Computed values

ScCu2InO4 (space group C2/m), (010) biaxial strain, ε = +2% by PBEsol+U -> electron effective mass 0.44 m_e
WVS2Se2 (space group P-6m2), -1% uniaxial strain along [1-100] by PBE+D3(BJ) -> volume 18.0 Å³/atom
CoPdGeSi (space group P21) by PBE -> density of states within about 0.2 eV of the Fermi level 0.430 states/eV per atom
FeGaO2Cl2, two-dimensional crystal by HSE06 -> magnetic moment 0.00 μB/atom
Sc2TiFeO6 (space group Amm2) by r²SCAN (remark: doubtful) -> hole mass (harmonic mean over directions) 4.165 m_e
GeBi2Te4 (space group R-3m) by rev-vdW-DF2 -> electron effective mass 0.12 m_e
Ru2Cu5Al5 (space group R3), (0001) biaxial strain, ε = +2% by PBE -> density of states within about 0.4 eV of the Fermi level 0.449 states/eV per atom, energy relative to the unstrained cell 7.072 meV/atom, mean in-plane stress, positive in tension 4.042 GPa
Zn2NCl (space group P3m1) by PBE+D3(BJ) -> lowest optical phonon at the zone centre (negative if imaginary) 71.95 cm⁻¹